compound  space group  functional  remark  average electron effective mass [mₑ]
Ag<sub>2</sub>HfBr<sub>6</sub>  P-31m, No. 162  vdW-DF2  doubtful  0.56
KRbLaYTe<sub>4</sub>  P2/m, No. 10  vdW-DF-cx  doubtful  0.49
ordered Mg<sub>0.25</sub>Zn<sub>0.75</sub>Se  Pmm2, No. 25  r2SCAN meta-GGA  -  0.15
Al<sub>4</sub>NP<sub>2</sub>As  R3m, No. 160  r2SCAN meta-GGA  doubtful: the gap is so narrow that the bands may be inverted  0.19
Zn<sub>5</sub>MgS<sub>6</sub>  C2/m, No. 12  r2SCAN meta-GGA  doubtful: two programs disagree under PBEsol  0.32
ordered Sn<sub>0.5</sub>Ge<sub>2.5</sub>N<sub>4</sub>  F-43m, No. 216  DFT-LDA  -  0.32
LaLuV2O8  I-4m2  optB88-vdW  -  1.15
Sr<sub>2</sub>YAgF<sub>8</sub>  I4/mmm, No. 139  r²SCAN+D3(BJ)-ATM  -  0.60
HfZrSnS<sub>6</sub>  R3, No. 146  r²SCAN+D3(BJ)  -  0.58
LaRhF<sub>6</sub>  R-3, No. 148  DFT (PBEsol)  doubtful  1.86
Cs<sub>4</sub>H<sub>4</sub>S<sub>2</sub>TeSe  Cm, No. 8  DFT (PBEsol)  -  0.43
AlPSiS  P3m1, No. 156  r²SCAN+D3(BJ)  -  0.52
Ag<sub>2</sub>BiGaO<sub>4</sub>  P-3m1, No. 164  WC  -  0.37
Ba<sub>3</sub>Ga<sub>2</sub>O<sub>6</sub>  I4/mmm, No. 139  MS1  -  0.35
Li<sub>3</sub>SbSeS<sub>3</sub>  Cm, No. 8  r2SCAN meta-GGA  doubtful  0.84
Ba<sub>2</sub>Ca<sub>2</sub>SiGeTe<sub>8</sub>  Pm, No. 6  DFT (PBEsol)  doubtful: the gap is so narrow that the bands may be inverted  0.33
BaSb2O6  Pbam  LAK  -  0.30
KAg<sub>2</sub>PSe<sub>4</sub>  I-42m, No. 121  HSE06 hybrid DFT  -  0.19
ScAlF<sub>6</sub>  Fm-3m, No. 225  r2SCAN meta-GGA  doubtful  6.72
K<sub>3</sub>Sc<sub>2</sub>AlSb<sub>3</sub>H<sub>3</sub>  R3, No. 146  r²SCAN+SOC  doubtful  1.15
Al<sub>2</sub>AsPSe<sub>6</sub>Te<sub>2</sub>  P1, No. 1  DFT (PBEsol)  -  0.83
MgPbSe<sub>2</sub>  P-3m1, No. 164  WC  -  0.27
PbSn4S5  R-3m  vdW-DF2  doubtful: the gap is so narrow that the bands may be inverted  0.13
Ga<sub>2</sub>SSe<sub>2</sub>  Imm2, No. 44  DFT-LDA  -  0.14